Relaxed structures from a DFT study of these cases:
- a Ga dangling bond (backed by three N) with added SH near the interface of Si3N4 on the polar faces of GaN
- a Ga dangling bond (backed by three N) near the interface of Si3N4 on the polar faces of GaN

They can include metastable forms and reference structures, such as a clean host or a free molecule. Learned potentials proposed many of the starting structures, and made any amorphous part.

A periodic cell (Ga75H21N146SSi50, charge +1, net moment 1 μB), relaxed in r2SCAN:
293
Lattice="11.4786 0 0 -0.4415 11.4701 0 -0.2932 -0.2245 23.9293" pbc="T T T"
H 7.235 10.3 0.018
N 10.157 1.23 0.45
N 0.031 6.627 0.542
N 9.181 4.4 0.689
N 1.684 0.433 0.83
N 6.992 1.966 0.785
N 3.838 2.713 0.84
N 0.76 3.564 0.839
N 6.131 4.982 0.762
N 3.058 5.776 0.849
N 2.167 8.856 0.815
N 10.537 9.634 0.769
N 4.302 11.091 0.784
N 8.301 7.354 0.92
N 5.264 8.077 0.88
N 7.415 10.403 1.005
Ga 8.733 2.5 1.251
Ga 10.131 7.839 1.335
Ga 9.229 10.967 1.307
Ga 6.53 0.275 1.439
Ga 3.37 0.9 1.448
Ga 0.403 1.677 1.356
Ga 5.693 3.172 1.399
Ga 10.948 4.875 1.416
Ga 4.751 6.263 1.403
Ga 1.785 7.029 1.35
Ga 0.841 10.181 1.368
Ga 2.583 4.089 1.456
Ga 7.844 5.562 1.455
Ga 6.995 8.613 1.548
Ga 3.917 9.334 1.479
N 0.355 1.743 3.33
N 8.794 2.507 3.262
N 10.966 4.836 3.333
N 1.693 7.09 3.333
N 10.104 7.847 3.295
N 0.815 10.123 3.344
N 9.219 10.939 3.284
N 6.535 0.199 3.389
N 3.474 0.949 3.396
N 5.656 3.264 3.356
N 2.57 4.007 3.396
N 7.873 5.553 3.373
N 4.815 6.319 3.372
N 3.912 9.362 3.396
N 7.001 8.613 3.452
Ga 7.01 1.998 3.944
Ga 10.529 9.645 3.95
Ga 1.681 0.45 3.967
Ga 10.088 1.237 3.972
Ga 3.903 2.739 4.004
Ga 0.803 3.515 3.979
Ga 9.208 4.272 3.966
Ga 6.101 5.034 4.007
Ga 3.025 5.813 3.965
Ga -0.051 6.608 3.998
Ga 8.351 7.338 4.003
Ga 5.23 8.084 4.044
Ga 2.124 8.86 3.996
Ga 7.454 10.427 3.988
Ga 4.347 11.154 4.033
N 1.689 0.459 5.943
N 10.087 1.227 5.939
N 7.004 1.991 5.914
N 0.809 3.521 5.937
N 9.211 4.283 5.917
N 3.025 5.815 5.931
N -0.064 6.592 5.945
N 8.342 7.348 5.946
N 2.136 8.873 5.943
N 10.524 9.646 5.908
N 7.453 10.414 5.941
N 3.908 2.752 5.953
N 6.115 5.039 5.95
N 5.229 8.097 5.98
N 4.351 11.156 5.977
Ga 7.882 5.56 6.55
Ga 6.565 0.211 6.575
Ga 3.462 0.971 6.57
Ga 0.376 1.74 6.578
Ga 8.756 2.503 6.554
Ga 5.676 3.251 6.572
Ga 2.585 4.033 6.562
Ga 10.974 4.802 6.559
Ga 4.785 6.305 6.586
Ga 1.714 7.09 6.576
Ga 10.101 7.88 6.581
Ga 7.004 8.628 6.562
Ga 3.895 9.371 6.591
Ga 0.808 10.139 6.568
Ga 9.214 10.907 6.576
N 6.56 0.201 8.542
N 3.478 0.976 8.522
N 8.748 2.514 8.508
N 5.672 3.247 8.528
N 2.592 4.034 8.523
N 10.982 4.813 8.513
N 7.879 5.573 8.491
N 4.791 6.295 8.538
N 1.72 7.093 8.524
N 10.106 7.908 8.533
N 6.996 8.632 8.511
N 3.892 9.358 8.535
N 0.814 10.126 8.532
N 9.212 10.903 8.54
N 0.383 1.744 8.567
Ga 1.732 0.422 9.128
Ga 10.055 1.228 9.11
Ga 9.203 4.311 9.109
Ga 6.13 5.026 9.144
Ga -0.053 6.616 9.122
Ga 8.335 7.36 9.109
Ga 5.236 8.087 9.129
Ga 4.336 11.14 9.139
Ga 6.991 1.986 9.169
Ga 3.903 2.762 9.176
Ga 0.841 3.561 9.151
Ga 3.019 5.812 9.186
Ga 2.135 8.864 9.206
Ga 10.548 9.68 9.248
Ga 7.443 10.398 9.173
N 9.201 4.345 11.04
N -0.055 6.648 11.047
N 8.347 7.382 11.029
N 1.75 0.407 11.071
N 10.035 1.249 11.068
N 6.999 1.969 11.147
N 3.9 2.766 11.142
N 6.144 4.99 11.103
N 3.007 5.81 11.138
N 5.247 8.052 11.071
N 4.303 11.089 11.081
N 0.841 3.573 11.168
N 2.14 8.85 11.177
N 7.433 10.401 11.152
N 10.554 9.744 11.285
Ga 0.373 1.74 11.43
Ga 10.957 4.887 11.634
Ga 6.484 0.166 11.711
Ga 3.494 0.953 11.739
Ga 8.773 2.576 11.688
Ga 7.874 5.629 11.708
Ga 4.8 6.257 11.699
Ga 10.093 7.902 11.724
Ga 7.001 8.589 11.697
Ga 3.931 9.284 11.739
Ga 5.669 3.222 11.754
Ga 1.677 7.063 11.815
Ga 9.14 10.996 11.833
Ga 2.615 4.062 11.908
Ga 0.906 10.131 11.982
H 3.502 1.026 13.338
S 0.5 0.949 13.533
H 1.85 1.079 13.462
N 8.995 2.929 13.55
N 6.099 0.04 13.553
N 10.805 5.198 13.576
N 8.093 5.766 13.626
N 5.008 6.094 13.6
N 10.004 7.82 13.626
N 6.988 8.275 13.591
N 1.413 7.114 13.743
N 4.062 8.675 13.746
N 2.939 4.255 13.8
N 9.028 -0.012 13.938
N 5.571 3.121 13.876
H 0.001 4.541 13.995
N 1.56 9.788 14.011
H 6.542 3.395 14.079
Si 9.167 4.565 14.077
Si 8.408 7.413 14.149
H 4.261 9.612 14.132
Si 5.499 7.603 14.194
Si -0.211 6.836 14.268
Si 4.544 4.645 14.355
H 0.399 2.705 14.481
Si 2.394 8.318 14.499
H 9.304 10.931 14.48
Si 5.667 1.356 14.622
Si 6.961 11.162 14.616
Si 8.856 1.707 14.727
N 0.537 3.425 15.194
N 7.287 1.369 15.308
Si 2.165 3.913 15.282
Si 0.84 10.514 15.309
N 1.516 0.733 15.706
N 9.199 4.322 15.745
N 10.633 10.611 15.782
N 4.689 0.459 15.918
N 3.348 2.717 15.854
N 5.7 7.636 15.906
N 8.476 7.85 15.86
N 6.595 10.162 15.925
N 10.081 1.833 15.969
N -0.385 6.786 16.023
N 4.692 4.819 16.087
Si 10.602 3.465 16.208
N 2.811 8.025 16.189
Si 3.094 1.158 16.337
Si -0.183 0.764 16.405
H 9.01 5.106 16.355
N 1.951 5.255 16.411
Si 7.045 8.574 16.447
Si 9.804 7.572 16.914
Si 4.388 7.91 16.91
N 1.287 10.004 16.946
Si 5.294 10.845 16.937
Si 4.534 3.337 16.991
H 6.437 2.073 17.092
Si 3.442 5.389 17.217
Si 0.495 5.747 17.17
Si -0.357 10.168 17.393
N 4.258 9.565 17.537
N 11.065 4.203 17.642
Si 2.529 9.14 17.634
N 5.689 2.355 17.73
H 6.814 6.027 17.839
N 2.635 1.318 17.97
N 10.298 8.883 17.991
N -0.139 0.294 18.093
N 9.396 6.419 18.1
N 4.075 6.685 18.113
N 6.863 0.11 18.184
N 3.484 3.987 18.2
N 7.084 8.756 18.159
H 2.11 0.568 18.393
N 0.605 6.735 18.605
H 8.729 2.122 18.712
Si 7.925 5.973 18.803
Si 7.371 10.343 18.899
Si 2.67 2.727 18.963
Si 10.057 3.87 19.082
Si 5.914 1.259 19.166
N 9.641 2.187 19.157
N 8.353 4.408 19.344
Si 10.564 6.496 19.388
N 2.114 8.832 19.357
Si 10.344 0.667 19.493
N 8.97 10.649 19.542
Si 6.499 8.108 19.73
Si 10.098 9.27 19.694
Si 4.281 6.26 19.842
N 4.973 -0.077 19.955
N 1.287 3.008 19.972
Si 1.606 7.249 19.962
N 3.808 2.291 20.139
N 10.926 4.965 20.095
N 5.429 4.884 20.169
N 2.568 5.84 20.279
N 7.495 6.843 20.253
N 9.897 7.742 20.348
N 4.892 7.908 20.285
N 6.632 9.738 20.327
N 6.401 2.457 20.377
Si 7.115 4.023 20.447
N 2.14 0.302 20.518
Si 1.122 4.638 20.627
N -0.028 9.868 20.626
Si 1.719 10.046 20.607
Si 3.775 0.726 20.808
Si 4.898 3.354 20.769
Si 4.78 9.721 20.818
Si 1.129 1.58 21.073
H -0.382 10.681 21.147
N 10.99 0.913 21.174
Si 8.685 7.348 21.489
H 0.173 8.219 21.538
N 0.71 7.352 21.574
N 3.139 9.867 21.69
Si 7.258 10.083 21.927
N 8.36 0.275 22.156
N 7.362 4.291 22.18
N 0.775 4.818 22.332
N 8.199 8.732 22.325
N 4.517 3.631 22.421
N 9.542 6.009 22.374
N 5.529 10.139 22.413
H 7.558 0.812 22.51
N 4.079 0.933 22.479
Si 9.797 1.25 22.528
N 1.677 2.294 22.544
N 10.118 3.024 22.525
H 5.496 6.115 22.558
Si -0.165 6.225 22.657
Si 8.967 4.383 22.845
Si 5.786 4.72 22.946
Si 0.378 3.342 23.05
Si 4.053 10.823 22.969
Si 3.429 2.401 23.052
H 1.935 8.628 23.723
H 10.17 9.393 23.678
H 7.949 7.284 23.839
H 5.011 7.906 23.789

A periodic cell (Ga75H21N146SSi50, charge +1, net moment 1 μB), relaxed in r2SCAN:
293
Lattice="11.4786 0 0 -0.4415 11.4701 0 -0.2932 -0.2245 23.9293" pbc="T T T"
H 7.232 10.305 0.019
N 10.158 1.234 0.448
N 0.03 6.632 0.543
N 9.18 4.405 0.689
N 1.686 0.437 0.838
N 6.992 1.97 0.791
N 3.838 2.717 0.843
N 0.759 3.569 0.842
N 6.131 4.986 0.763
N 2.168 8.86 0.818
N 10.538 9.638 0.77
N 4.302 11.095 0.785
N 3.058 5.78 0.854
N 8.302 7.358 0.921
N 5.265 8.082 0.882
N 7.415 10.407 1.006
Ga 8.735 2.504 1.247
Ga 1.785 7.033 1.35
Ga 10.132 7.843 1.335
Ga 9.23 10.973 1.303
Ga 6.529 0.279 1.44
Ga 0.403 1.681 1.355
Ga 5.692 3.177 1.401
Ga 10.947 4.88 1.415
Ga 4.752 6.267 1.403
Ga 0.842 10.185 1.369
Ga 3.373 0.905 1.451
Ga 2.583 4.092 1.457
Ga 7.844 5.566 1.454
Ga 6.997 8.617 1.549
Ga 3.918 9.339 1.481
N 0.357 1.748 3.332
N 8.796 2.513 3.262
N 10.967 4.841 3.333
N 1.694 7.094 3.335
N 10.105 7.851 3.297
N 0.817 10.127 3.347
N 9.22 10.943 3.281
N 6.537 0.203 3.393
N 3.478 0.954 3.402
N 5.657 3.269 3.361
N 2.573 4.011 3.4
N 7.875 5.558 3.374
N 4.817 6.324 3.374
N 3.915 9.367 3.4
N 7.004 8.618 3.453
Ga 7.014 2.003 3.941
Ga 10.529 9.65 3.948
Ga 1.684 0.455 3.966
Ga 10.089 1.241 3.969
Ga 3.905 2.744 4.008
Ga 0.803 3.521 3.976
Ga 9.21 4.277 3.967
Ga 6.104 5.039 4.008
Ga 3.027 5.818 3.966
Ga -0.05 6.612 4
Ga 8.352 7.342 4.005
Ga 5.234 8.088 4.046
Ga 2.126 8.863 3.995
Ga 7.459 10.431 3.987
Ga 4.35 11.159 4.038
N 1.695 0.464 5.948
N 10.089 1.231 5.935
N 7.01 1.996 5.915
N 0.812 3.53 5.934
N 9.215 4.289 5.92
N 3.028 5.821 5.934
N -0.061 6.597 5.949
N 8.344 7.354 5.949
N 2.14 8.875 5.942
N 10.524 9.65 5.906
N 7.459 10.418 5.941
N 3.911 2.758 5.964
N 6.119 5.045 5.953
N 5.234 8.102 5.983
N 4.356 11.16 5.987
Ga 6.577 0.217 6.572
Ga 3.466 0.975 6.575
Ga 0.375 1.749 6.568
Ga 8.763 2.508 6.557
Ga 5.685 3.257 6.568
Ga 2.582 4.042 6.562
Ga 10.977 4.807 6.565
Ga 7.887 5.566 6.553
Ga 4.789 6.309 6.588
Ga 1.715 7.095 6.58
Ga 10.103 7.885 6.583
Ga 7.009 8.635 6.568
Ga 3.897 9.369 6.587
Ga 0.808 10.139 6.562
Ga 9.219 10.913 6.581
N 6.577 0.207 8.541
N 0.383 1.755 8.545
N 8.754 2.52 8.511
N 5.686 3.256 8.529
N 2.589 4.045 8.53
N 10.989 4.813 8.521
N 7.885 5.58 8.495
N 4.795 6.299 8.542
N 1.722 7.103 8.529
N 10.108 7.911 8.535
N 7.001 8.643 8.519
N 3.893 9.354 8.535
N 0.811 10.124 8.522
N 9.22 10.912 8.544
N 3.486 0.981 8.55
Ga 1.698 0.425 9.096
Ga 10.07 1.238 9.123
Ga 3.917 2.795 9.145
Ga 9.208 4.315 9.117
Ga 6.139 5.036 9.15
Ga -0.052 6.619 9.127
Ga 8.339 7.367 9.115
Ga 5.243 8.089 9.134
Ga 4.369 11.122 9.104
Ga 7.004 1.992 9.175
Ga 0.839 3.553 9.171
Ga 3.019 5.825 9.19
Ga 2.13 8.875 9.218
Ga 7.46 10.406 9.192
Ga 10.55 9.681 9.258
N 1.734 0.408 11.042
N 9.202 4.352 11.047
N 8.345 7.389 11.033
N 10.056 1.269 11.065
N 6.144 4.993 11.109
N 3.008 5.822 11.143
N -0.055 6.649 11.05
N 5.25 8.059 11.076
N 4.33 11.078 11.08
N 7.005 1.976 11.152
N 3.91 2.777 11.159
N 0.846 3.572 11.184
N 2.128 8.874 11.187
N 7.446 10.419 11.174
N 10.557 9.744 11.28
Ga 3.482 0.948 11.379
Ga 0.408 1.743 11.56
Ga 10.958 4.89 11.646
Ga 6.504 0.184 11.741
Ga 8.791 2.579 11.699
Ga 7.878 5.637 11.717
Ga 4.803 6.264 11.705
Ga 10.094 7.91 11.726
Ga 7.007 8.603 11.707
Ga 5.692 3.23 11.774
Ga 1.67 7.082 11.817
Ga 3.921 9.268 11.752
Ga 2.598 4.086 11.919
Ga 9.176 11.023 11.872
Ga 0.885 10.169 12.04
H 3.436 0.653 13.538
S 0.197 0.808 13.526
H 3.203 1.377 13.518
N 6.035 0.089 13.574
N 8.957 2.927 13.564
N 10.799 5.191 13.585
N 8.088 5.769 13.634
N 4.999 6.093 13.604
N 10.003 7.818 13.627
N 6.983 8.273 13.596
N 1.408 7.116 13.745
N 4.068 8.668 13.75
N 2.939 4.231 13.801
N 5.571 3.135 13.891
N 8.948 -0.038 13.955
H -0.014 4.524 14.005
N 1.601 9.799 14.001
H 6.544 3.411 14.088
Si 9.155 4.561 14.088
H 4.264 9.601 14.145
Si 8.408 7.417 14.155
Si 5.5 7.597 14.203
Si -0.215 6.832 14.272
Si 4.538 4.65 14.367
H 0.394 2.635 14.486
Si 2.396 8.314 14.503
H 9.234 10.901 14.475
Si 6.903 11.164 14.635
Si 5.683 1.396 14.687
Si 8.859 1.685 14.732
N 0.525 3.382 15.176
N 7.284 1.374 15.342
Si 2.148 3.888 15.281
Si 0.846 10.547 15.274
N 1.514 0.758 15.625
N 9.198 4.327 15.754
N 10.64 10.596 15.772
N 4.674 0.468 15.942
N 3.355 2.713 15.853
N 5.697 7.626 15.914
N 8.473 7.862 15.863
N 6.552 10.155 15.931
N 10.046 1.827 16.009
N -0.391 6.787 16.023
N 4.683 4.824 16.093
Si 10.592 3.449 16.209
N 2.808 8.015 16.189
Si 3.057 1.159 16.344
Si -0.178 0.762 16.361
H 9.03 5.117 16.364
N 1.934 5.241 16.398
Si 7.036 8.575 16.452
Si 9.804 7.583 16.916
Si 4.381 7.905 16.915
N 1.302 10.022 16.923
Si 4.525 3.341 16.999
Si 5.271 10.844 16.956
H 6.445 2.095 17.112
Si 3.423 5.39 17.213
Si 0.485 5.74 17.167
Si -0.339 10.172 17.377
N 4.247 9.556 17.545
N 11.062 4.201 17.637
Si 2.517 9.142 17.627
N 5.686 2.368 17.742
H 6.809 6.032 17.843
N 2.594 1.334 17.967
N 10.316 8.888 17.989
N -0.135 0.296 18.07
N 9.393 6.425 18.098
N 4.059 6.681 18.115
N 6.853 0.111 18.188
N 3.469 3.991 18.201
N 7.084 8.76 18.162
H 2.057 0.59 18.387
N 0.605 6.729 18.602
H 8.755 2.118 18.659
Si 7.923 5.976 18.803
Si 7.371 10.348 18.901
Si 2.658 2.729 18.964
Si 10.056 3.871 19.08
Si 5.909 1.263 19.172
N 9.639 2.188 19.158
N 8.35 4.41 19.342
Si 10.562 6.5 19.386
N 2.102 8.835 19.354
Si 10.353 0.669 19.472
N 8.972 10.654 19.534
Si 6.498 8.111 19.732
Si 10.102 9.276 19.686
Si 4.275 6.26 19.842
N 4.969 -0.077 19.957
N 1.284 3.014 19.982
Si 1.602 7.251 19.959
N 3.809 2.292 20.132
N 10.922 4.967 20.095
N 5.425 4.885 20.17
N 2.564 5.843 20.285
N 7.493 6.846 20.255
N 9.895 7.748 20.344
N 4.889 7.909 20.283
N 6.631 9.74 20.329
N 6.399 2.458 20.384
Si 7.114 4.024 20.446
N 2.136 0.306 20.523
Si 1.118 4.643 20.629
N -0.032 9.872 20.631
Si 1.714 10.05 20.606
Si 3.77 0.73 20.807
Si 4.895 3.356 20.769
Si 4.776 9.722 20.818
Si 1.125 1.583 21.076
N 10.987 0.918 21.167
H -0.388 10.685 21.15
Si 8.685 7.354 21.487
H 0.169 8.223 21.535
N 0.706 7.356 21.573
N 3.136 9.867 21.691
Si 7.257 10.086 21.928
N 8.358 0.277 22.157
N 7.36 4.295 22.18
N 0.771 4.822 22.335
N 8.198 8.735 22.328
N 4.514 3.634 22.422
N 9.541 6.015 22.375
N 5.526 10.14 22.414
H 7.555 0.817 22.503
N 4.076 0.935 22.48
Si 9.796 1.253 22.518
N 1.674 2.295 22.549
N 10.117 3.028 22.526
H 5.493 6.119 22.56
Si -0.168 6.23 22.657
Si 8.965 4.388 22.843
Si 5.785 4.723 22.945
Si 4.05 10.825 22.968
Si 3.426 2.403 23.053
Si 0.376 3.346 23.051
H 1.937 8.633 23.726
H 10.173 9.396 23.678
H 7.951 7.29 23.84
H 5.011 7.912 23.792

A periodic cell (Ga75H21N146SSi50), relaxed in r2SCAN:
293
Lattice="11.4786 0 0 -0.4415 11.4701 0 -0.2932 -0.2245 23.9293" pbc="T T T"
H 7.231 10.306 0.016
N 10.164 1.235 0.448
N 0.037 6.631 0.545
N 9.189 4.406 0.691
N 1.69 0.437 0.831
N 6.998 1.971 0.786
N 3.844 2.719 0.844
N 0.766 3.569 0.841
N 6.142 4.99 0.77
N 2.173 8.86 0.813
N 10.542 9.638 0.766
N 4.309 11.094 0.785
N 3.065 5.781 0.851
N 8.307 7.36 0.919
N 5.269 8.081 0.879
N 7.419 10.407 1.002
Ga 8.741 2.504 1.247
Ga 10.137 7.844 1.334
Ga 9.234 10.973 1.301
Ga 6.534 0.28 1.438
Ga 3.377 0.904 1.445
Ga 0.408 1.682 1.353
Ga 5.699 3.178 1.398
Ga 10.955 4.88 1.416
Ga 4.758 6.267 1.405
Ga 1.791 7.033 1.351
Ga 0.846 10.184 1.365
Ga 2.589 4.093 1.456
Ga 7.853 5.568 1.457
Ga 7.001 8.618 1.547
Ga 3.922 9.338 1.478
N 0.358 1.747 3.326
N 8.797 2.512 3.259
N 10.97 4.84 3.332
N 1.696 7.094 3.333
N 10.107 7.85 3.294
N 0.819 10.125 3.34
N 9.221 10.942 3.279
N 6.537 0.203 3.386
N 3.479 0.952 3.393
N 5.66 3.27 3.355
N 2.574 4.012 3.396
N 7.877 5.559 3.373
N 4.818 6.324 3.373
N 7.004 8.617 3.45
N 3.915 9.365 3.395
Ga 7.012 2.002 3.942
Ga 10.532 9.649 3.947
Ga 1.685 0.453 3.964
Ga 10.091 1.241 3.97
Ga 3.907 2.743 4.003
Ga 0.806 3.518 3.978
Ga 9.212 4.277 3.965
Ga 6.104 5.038 4.009
Ga 3.028 5.816 3.968
Ga -0.047 6.612 3.999
Ga 8.354 7.343 4.005
Ga 5.233 8.088 4.047
Ga 2.128 8.864 3.998
Ga 7.456 10.431 3.987
Ga 4.35 11.158 4.033
N 1.692 0.462 5.936
N 10.086 1.23 5.932
N 7.001 1.994 5.908
N 3.909 2.757 5.949
N 0.811 3.525 5.932
N 9.212 4.289 5.911
N 3.026 5.818 5.931
N -0.062 6.596 5.944
N 8.342 7.353 5.946
N 2.139 8.875 5.942
N 10.526 9.648 5.901
N 7.45 10.417 5.936
N 6.116 5.042 5.95
N 5.229 8.101 5.981
N 4.353 11.158 5.973
Ga 8.753 2.509 6.547
Ga 6.564 0.215 6.579
Ga 3.464 0.975 6.571
Ga 0.378 1.742 6.577
Ga 5.676 3.254 6.576
Ga 2.586 4.036 6.566
Ga 10.975 4.805 6.561
Ga 7.883 5.564 6.553
Ga 4.786 6.308 6.591
Ga 1.716 7.094 6.582
Ga 10.102 7.884 6.583
Ga 7.004 8.632 6.567
Ga 3.896 9.376 6.597
Ga 0.808 10.142 6.569
Ga 9.213 10.908 6.571
N 6.558 0.205 8.541
N 3.481 0.981 8.513
N 8.737 2.525 8.49
N 5.669 3.251 8.528
N 2.591 4.037 8.521
N 10.98 4.814 8.51
N 7.877 5.577 8.491
N 4.789 6.299 8.54
N 1.72 7.097 8.526
N 10.105 7.909 8.531
N 6.994 8.635 8.512
N 3.89 9.364 8.538
N 0.812 10.127 8.524
N 9.207 10.899 8.524
N 0.381 1.744 8.552
Ga 1.738 0.423 9.133
Ga 10.043 1.232 9.086
Ga 9.201 4.311 9.112
Ga -0.055 6.617 9.126
Ga 8.334 7.364 9.114
Ga 5.232 8.092 9.137
Ga 6.989 1.99 9.175
Ga 3.9 2.762 9.186
Ga 0.839 3.557 9.155
Ga 6.128 5.028 9.151
Ga 3.016 5.812 9.193
Ga 2.131 8.87 9.217
Ga 10.548 9.684 9.249
Ga 7.442 10.403 9.179
Ga 4.332 11.147 9.153
N 9.999 1.253 11.009
N 9.198 4.346 11.041
N -0.058 6.646 11.047
N 8.344 7.382 11.03
N 1.757 0.412 11.053
N 6.989 1.974 11.148
N 3.895 2.77 11.144
N 6.141 4.992 11.106
N 3.003 5.812 11.142
N 5.243 8.055 11.074
N 4.298 11.098 11.09
N 0.838 3.572 11.154
N 2.131 8.86 11.182
N 7.428 10.404 11.155
N 10.55 9.743 11.272
Ga 0.357 1.724 11.423
Ga 10.959 4.881 11.637
Ga 6.478 0.171 11.724
Ga 8.771 2.571 11.69
Ga 7.873 5.629 11.714
Ga 4.796 6.259 11.705
Ga 10.094 7.907 11.724
Ga 6.999 8.593 11.702
Ga 3.925 9.293 11.746
Ga 3.472 0.959 11.774
Ga 5.661 3.222 11.764
Ga 1.673 7.072 11.817
Ga 9.147 11.011 11.823
Ga 2.607 4.058 11.915
Ga 0.898 10.164 12.001
H 3.502 1.04 13.358
S 0.23 0.959 13.452
N 6.094 0.046 13.565
H 1.561 1.077 13.572
N 8.982 2.922 13.556
N 10.813 5.188 13.58
N 8.098 5.76 13.631
N 5.008 6.094 13.604
N 10.007 7.811 13.624
N 6.991 8.267 13.59
N 1.414 7.118 13.743
N 4.068 8.678 13.744
N 2.941 4.25 13.807
N 5.574 3.126 13.878
N 9.013 -0.016 13.952
H 0.005 4.525 14
N 1.572 9.803 14.009
H 6.547 3.392 14.079
Si 9.171 4.555 14.08
Si 8.412 7.408 14.15
H 4.267 9.614 14.131
Si 5.502 7.602 14.197
Si -0.206 6.831 14.269
Si 4.546 4.643 14.363
H 0.403 2.658 14.498
Si 2.394 8.328 14.496
H 9.302 10.931 14.485
Si 5.655 1.357 14.642
Si 6.956 11.174 14.629
Si 8.868 1.702 14.749
N 0.546 3.399 15.196
N 7.285 1.377 15.321
Si 2.174 3.887 15.291
Si 0.889 10.544 15.331
N 1.565 0.726 15.721
N 9.213 4.317 15.749
N 10.66 10.621 15.765
N 4.691 0.463 15.941
N 3.375 2.718 15.871
N 5.712 7.635 15.908
N 8.481 7.85 15.859
N 6.592 10.163 15.932
N 10.088 1.823 16.005
N -0.381 6.781 16.024
N 4.705 4.827 16.094
Si 10.612 3.45 16.213
N 2.832 8.008 16.178
Si -0.101 0.778 16.369
Si 3.069 1.161 16.367
H 9.029 5.104 16.357
N 1.955 5.24 16.417
Si 7.052 8.578 16.447
Si 9.81 7.575 16.913
Si 4.396 7.91 16.907
Si 5.287 10.847 16.941
Si 4.547 3.341 17.001
N 1.268 9.92 16.95
H 6.443 2.069 17.094
Si 3.449 5.391 17.217
Si 0.502 5.743 17.169
Si -0.361 10.167 17.372
N 4.26 9.558 17.545
N 11.07 4.207 17.644
Si 2.526 9.117 17.639
N 5.71 2.367 17.745
H 6.819 6.028 17.847
N 2.668 1.336 18.014
N 10.28 8.892 17.986
N -0.115 0.291 18.087
N 9.403 6.421 18.1
N 4.08 6.688 18.117
N 6.872 0.109 18.189
N 3.507 3.999 18.218
N 7.093 8.757 18.162
H 2.05 0.623 18.376
H 8.778 2.118 18.648
N 0.614 6.738 18.607
Si 7.934 5.976 18.805
Si 7.384 10.346 18.899
Si 2.688 2.737 18.979
Si 10.07 3.872 19.083
Si 5.937 1.264 19.169
N 9.652 2.189 19.165
N 8.363 4.412 19.349
Si 10.572 6.501 19.385
N 2.131 8.825 19.376
Si 10.368 0.667 19.472
N 8.98 10.655 19.547
Si 6.507 8.112 19.73
Si 10.109 9.277 19.685
Si 4.287 6.264 19.841
N 4.987 -0.062 19.967
N 1.289 3.016 19.978
Si 1.613 7.251 19.969
N 10.932 4.972 20.1
N 3.797 2.319 20.189
N 5.44 4.893 20.185
N 2.574 5.843 20.289
N 7.505 6.849 20.256
N 9.909 7.748 20.348
N 4.902 7.911 20.291
N 6.641 9.742 20.329
N 6.407 2.463 20.388
Si 7.125 4.027 20.449
N 2.151 0.304 20.542
Si 1.128 4.642 20.629
N -0.018 9.87 20.629
Si 1.73 10.049 20.61
Si 3.784 0.742 20.814
Si 4.91 3.365 20.787
Si 4.789 9.728 20.819
Si 1.139 1.586 21.075
H -0.373 10.687 21.143
N 10.999 0.919 21.172
Si 8.696 7.355 21.486
H 0.182 8.226 21.543
N 0.718 7.358 21.585
N 3.153 9.867 21.698
Si 7.27 10.088 21.925
N 8.37 0.279 22.159
N 7.373 4.296 22.185
N 0.781 4.824 22.336
N 8.211 8.736 22.328
N 4.535 3.642 22.441
N 9.55 6.017 22.378
N 5.542 10.144 22.417
H 7.568 0.815 22.515
N 4.092 0.937 22.489
Si 9.808 1.254 22.516
N 10.127 3.03 22.527
N 1.685 2.3 22.551
H 5.517 6.128 22.57
Si -0.159 6.231 22.658
Si 8.977 4.389 22.846
Si 5.802 4.73 22.953
Si 4.063 10.826 22.969
Si 3.439 2.407 23.052
Si 0.387 3.348 23.051
H 1.942 8.63 23.721
H 10.173 9.395 23.674
H 7.956 7.291 23.838
H 5.014 7.91 23.789
